- Pt single atom + V_S(top) in free-standing 1H-MoS₂ monolayer, adsorbed from above: r2SCAN+rVV10 Bader charge of Pt -0.40 e, Hirshfeld moment of Pt 0.00 μB, net spin moment 0 μB, shortest Pt-Mo distance 2.61 Å
- (1̄11)-oriented monoclinic HfO₂ after surface hydroxylation (2.3 × 10¹⁴ terminal and 2.3 × 10¹⁴ bridging OH groups/cm²), C atom (in C9H17HfN2O3; bonded to 2 H, N and O) of the adsorbed product of the step O-Hf(C5H5)(NMe2)2* + O3 → O-Hf(C5H5)(NMe2)(NMeCH2-OOOH)* (earlier: HfCp(NMe2)3 binds at O-H and loses NMe2 as HNMe2), coverage = 0.76/nm2: r2SCAN ΔSCF on r2SCAN+rVV10 geometries (remark: not checked against measurements; the product may have lower forms) core-level C 1s binding-energy shift (relative to C bonded to 3 H and N in gaseous HfCp(NMe2)3) 1.31 eV, initial-state part of the C 1s shift (relative to C bonded to 3 H and N in gaseous HfCp(NMe2)3) 2.53 eV, final-state (screening) part of the C 1s shift (relative to C bonded to 3 H and N in gaseous HfCp(NMe2)3) -1.22 eV
- hexagonal MoSe₂ (2H, P63/mmc) with 12.5% Nb occupancy of the Mo site (2.0×10²¹ Nb atoms/cm³), neutral dopants periodically arranged in the layered bulk, cell fixed to the undoped r2SCAN+rVV10 one, spin-orbit interaction omitted: HSE06 on r2SCAN+rVV10 geometries (remark: not checked against measurements) magnetic moment per dopant 0.32 μB, magnetic moment on Nb 0.06 μB, magnetic moment on Nb's neighbors 0.01 μB
- wurtzite gallium(III) nitride, Niᵢ, charge +2, spin 1, about C3v symmetry, nucleus: Ga with 4 N at 1.93 to 2.01 Å, 3.93 Å from the atom with the most spin, mean of 3 alike: PBEsol on HSE06 geometries quadrupole coupling eQVzz/h of ⁶⁹Ga 16.1 MHz, net spin on the atom (in its Voronoi cell) 0.008 electrons
- adsorbed Sb monomer on clean θ-TaN(0001) (Ta-terminated): transition-state theory on r2SCAN+rVV10 with rev-vdW-DF2's prefactor (remark: this method missed its lab check on barriers; the slab's magnetism may be an artefact) rate per path of hopping in the easiest direction (25 °C) 25000 s⁻¹, rate per path of hopping in the easiest direction (100 °C) 1e+06 s⁻¹, rate per path of hopping in the easiest direction (250 °C) 6.6e+07 s⁻¹, rate per path of hopping in the easiest direction (400 °C) 6.7e+08 s⁻¹
- HCl/a-Al₂O₃ (coverage 2.7 nm⁻², clean starting surface), removal of one surface atom as AlCl3(g), 1.11 nm² surface cell: rev-vdW-DF2//r2SCAN+rVV10 (remark: not checked against measurements; a rebuilt layer, which a real surface needn't reach; an upper bound; one patch of a glass that a learned potential made) removal energy (at the easiest site found, with any ligands taken from the surface) 6.90 eV
- N_O+F near the a-SiO₂/a-InGaZnO₄ interface (model 2), at a depth of 3.5 Å in amorphous InGaZnO₄ from interface 1: HSE06 (remark: one site in one model; this method missed its lab check) isotropic N-14 hyperfine coupling of the atom with the most spin (charge state +3) 17.8 MHz
- adsorbed SiH on the Ni-terminated (100) surface of δ-Ni₂Si (axis convention b < a < c): rev-vdW-DF2 shortest bond from adsorbate Si to surface Ni 2.33 Å, shortest bond from adsorbate Si to surface Si 2.52 Å, Si-H bond length within the adsorbate 1.49 Å